* bare Co(0001), MoCl5 adsorbed on a full inhibitor layer of acetylacetone (enol) (bound by Hacac → C5H7O2* + ½ H2; 2.7 per nm²), less one molecule per cell,, 1.47 nm² cell, gas at 10 Pa: transition-state theory on r2SCAN+rVV10 (remark: not checked against measurements; the inhibitors move aside, over an unknown barrier; with estimated vibrations) log10 of the equilibrium fractional coverage by the intact molecule, ignoring reactions (400 °C) 0.0
* amorphous Al2O3 with 7.2 OH per nm², MoO2Cl2 adsorbed on a full inhibitor layer of ethanol (bound by EtOH + OH* → C2H5O* + H2O; 5.4 per nm²), less one molecule per cell,, 1.11 nm² cell, gas at 10 Pa: transition-state theory on optB88-vdW//r2SCAN+rVV10 (remark: not checked against measurements; one patch of a glass that a learned potential made; the slab has a lower form; with estimated vibrations) log10 of the equilibrium fractional coverage by the intact molecule, ignoring reactions (400 °C) -6.6
* low-cristobalite SiO₂(101) carrying 4.9 Si-H moieties per nm², HfCl4 adsorbed, 1.63 nm² supercell, gas pressure 10 Pa: transition-state theory on optB88-vdW//r2SCAN+rVV10 (remark: not checked against measurements) log10 of the equilibrium fractional coverage by the intact molecule, ignoring reactions (250 °C) -8.2
* bare Cu(111), tricarbonyl(trimethylenemethane)ruthenium adsorbed on a full inhibitor layer of methanethiol (bound by MeSH → CH3S* + ½ H2; 6.1 per nm²), less one molecule per cell,, 1.48 nm² cell, gas at 10 Pa: transition-state theory on rev-vdW-DF2//r2SCAN+rVV10 (remark: not checked against measurements; with estimated vibrations) log10 of the equilibrium fractional coverage by the intact molecule, ignoring reactions (250 °C) -7.7
* amorphous HfO2 with 6.7 OH per nm², bis(cyclopentadienyl)dimethylhafnium adsorbed on a full inhibitor layer of trimethoxy(propyl)silane (bound by Si(nPr)(OMe)3 + H* → SiC5H13O2* + CH4O; 2.5 per nm²), 1.19 nm² cell, gas at 10 Pa: transition-state theory on r2SCAN+rVV10 (remark: not checked against measurements; one patch of a glass that a learned potential made; with estimated vibrations) log10 of the equilibrium fractional coverage by the intact molecule, ignoring reactions (250 °C) -8.4
* bare Ru(0001) surface, MoO2Cl2 adsorbed on a full inhibitor layer of 3-hexyne (bound by hexyne → C6H9* + ½ H2; 3.2 per nm²), less one molecule per cell,, 1.57 nm² supercell, gas pressure 10 Pa: transition-state theory on optB88-vdW//r2SCAN+rVV10 (remark: not checked against measurements; with estimated vibrations) log10 of the equilibrium fractional coverage by the intact molecule, ignoring reactions (400 °C) -8.6
* AlN(0001) with its topmost Al atoms 75% NH₂-capped and 25% NH₃-capped, following MoO₂Cl₂ chemisorption via N-H* + MoO₂Cl₂ → N-MoO₂Cl* + HCl, H2 adsorbed, 1.00 nm² supercell, gas pressure 10 Pa: transition-state theory on ωB97M-V//r2SCAN+rVV10 (remark: not checked against measurements; the polar slab has an unscreened field; the precursor's own reaction is doubtful; the reference surface relaxed to a lower form) log10 of the equilibrium fractional coverage by the intact molecule, ignoring reactions (250 °C) -7.2
* clean CoSi₂(111) terminated by a Si-Co-Si trilayer, butanethiol adsorbed, 1.10 nm² supercell, gas pressure 10 Pa: transition-state theory on r2SCAN+rVV10 (remark: not checked against measurements) log10 of the equilibrium fractional coverage by the intact molecule, ignoring reactions (250 °C) -2.0
* a-Si₃N₄ with 4.3 NH₂/nm² and 4.3 NH/nm², bis(ethylcyclopentadienyl)ruthenium adsorbed on a full inhibitor layer of trichloro(propyl)silane (bound by Si(nPr)Cl3 + H* → SiC3H7Cl2* + HCl; 2.6 per nm²), less one molecule per cell,, 1.16 nm² supercell, gas pressure 10 Pa: transition-state theory on ωB97M-V//r2SCAN+rVV10 (remark: not checked against measurements; one patch of a glass that a learned potential made; the slab has a lower form; with estimated vibrations) log10 of the equilibrium fractional coverage by the intact molecule, ignoring reactions (250 °C) -6.6
* bare W(110) surface, tetrakis(tert-butoxo)hafnium adsorbed on a full inhibitor layer of butanal (bound by butanal → C4H7O* + ½ H2; 4.0 per nm²), less one molecule per cell,, 1.48 nm² supercell, gas pressure 10 Pa: transition-state theory on rev-vdW-DF2//r2SCAN+rVV10 (remark: not checked against measurements; with estimated vibrations) log10 of the equilibrium fractional coverage by the intact molecule, ignoring reactions (250 °C) -8.7
* bare Mo(110), MoCl5 adsorbed on a full inhibitor layer of pinacolborane (bound by HBpin → BC6H12O2* + ½ H2; 2.6 per nm²), less one molecule per cell,, 1.54 nm² cell, gas at 10 Pa: transition-state theory on r2SCAN+rVV10 (remark: not checked against measurements; with estimated vibrations) log10 of the equilibrium fractional coverage by the intact molecule, ignoring reactions (400 °C) 0.0
* clean (100) surface of TiN, tricarbonyl(trimethylenemethane)ruthenium adsorbed on a full inhibitor layer of benzotriazole (bound by benzotriazole → C6H4N3* + ½ H2; 5.0 per nm²), less one molecule per cell,, 1.78 nm² supercell, gas pressure 10 Pa: transition-state theory on optB88-vdW//r2SCAN+rVV10 (remark: not checked against measurements; with estimated vibrations) log10 of the equilibrium fractional coverage by the intact molecule, ignoring reactions (250 °C) -9.0
* a-TiO₂ slab with 4.1 surface OH per nm², tetrakis(dimethylamido)titanium adsorbed on a full inhibitor layer of butanethiol (bound by BuSH + OH* → C4H9S* + H2O; 2.7 per nm²), 1.46 nm² supercell, gas pressure 10 Pa: transition-state theory on HSE06-D3(BJ)//r2SCAN+rVV10 (remark: not checked against measurements; one patch of a glass that a learned potential made; with estimated vibrations) log10 of the equilibrium fractional coverage by the intact molecule, ignoring reactions (250 °C) -6.5